First-principles data

crystal & symmetry & system & functional & remark & result \\
\hline
Ti5Si3 & #193 & interstitial F atom (F_i), most stable site, F next to 6 Ti & r²SCAN & - & nearest F–Ti separation 2.31 Å; shortest distance from F to any Ti site of the undistorted host lattice 2.26 Å \\
TiTaN2 & I41/amd & interstitial F, another low site, F next to 2 Ti and 1 Ta and 4 N, host N displaced off the lattice sites, 0.78 Å from the nearest ideal N site & r²SCAN & the real crystal is probably full of vacancies, unlike this ideal one & nearest F–Ti separation 2.03 Å; nearest F–Ta separation 2.12 Å; nearest F–N separation 2.17 Å \\